Simulation summary

- MnFeCo3Ni3 (P4mm), Pd substituting for Ni (next to 4 Co, 4 Fe and 4 Ni), 8.33% Pd: LDA electronic DOS in a window of about ±0.4 eV centered on the Fermi energy 1.367 states/eV per atom, spin polarization near the Fermi level -10.86 %, total spin moment per cell 44.97 μ_B, max. atomic spin moment ms 2.663 μ_B
- AsRe2S7Sn2 (Cm, monoclinic), middle pair: rev-vdW-DF2 electronic DOS in a window of about ±0.4 eV centered on the Fermi energy 0.295 states/eV per atom
- GaHg2Pb2Pt (R-3m, rhombohedral), Al atom occupying a Pt lattice site, 1 in 4: GGA-PBE electronic DOS in a window of about ±0.4 eV centered on the Fermi energy 0.411 states/eV per atom
- Mn6FeCu (Pm-3): r²SCAN (remark: doubtful) electronic DOS in a window of about ±0.4 eV centered on the Fermi energy 1.397 states/eV per atom
- Ir3O8Rh (Cmmm, orthorhombic), neutral Ir vacancy (site 2 of 2), 24-atom cell: RPBE electronic DOS in a window of about ±0.4 eV centered on the Fermi energy 0.529 states/eV per atom
- Hg2IP (R3m, rhombohedral), Se atom occupying a P lattice site, 14.3% Se: TPSS (remark: doubtful) electronic DOS in a window of about ±0.4 eV centered on the Fermi energy 0.127 states/eV per atom
- platinum (Pt): AM05 (remark: doubtful) electronic DOS in a window of about ±0.4 eV centered on the Fermi energy 1.556 states/eV per atom
- ordered ZrS1.5Te0.5 (P3m1, trigonal): LDA (remark: doubtful) electronic DOS in a window of about ±0.4 eV centered on the Fermi energy 0.216 states/eV per atom
- B2 nickel monoaluminide (Pm-3m, cubic), neutral N interstitial defect, 32-atom cell: optB86b-vdW electronic DOS in a window of about ±0.4 eV centered on the Fermi energy 0.392 states/eV per atom
- As3Sb (R-3m, rhombohedral): GGA-PBE (remark: doubtful) electronic DOS in a window of about ±0.4 eV centered on the Fermi energy 0.182 states/eV per atom
- Fe4Co (I4/m): revPBE electronic DOS in a window of about ±0.4 eV centered on the Fermi energy 0.604 states/eV per atom, spin polarization near the Fermi level -15.41 %, max. atomic spin moment ms 2.543 μ_B
- Se3SnTeW (C2/m, monoclinic): r²SCAN electronic DOS in a window of about ±0.4 eV centered on the Fermi energy 0.422 states/eV per atom
- CoNiSi6Ti (P3m1, trigonal), neutral H interstitial defect, 36-atom cell: r²SCAN electronic DOS in a window of about ±0.4 eV centered on the Fermi energy 0.263 states/eV per atom
- Li2MgPb (Fm-3m, cubic), neutral Pb vacancy, 32-atom cell: r²SCAN (remark: doubtful) electronic DOS in a window of about ±0.4 eV centered on the Fermi energy 0.227 states/eV per atom
- C6Ta5Zr (P-3m1, trigonal), neutral Zr vacancy, 48-atom cell: r²SCAN (remark: doubtful) electronic DOS in a window of about ±0.4 eV centered on the Fermi energy 0.252 states/eV per atom
- HgO3Re (Pm-3m, cubic), In atom occupying a Re lattice site, 1 in 8: r²SCAN+D3(BJ)+SOC electronic DOS in a window of about ±0.4 eV centered on the Fermi energy 0.501 states/eV per atom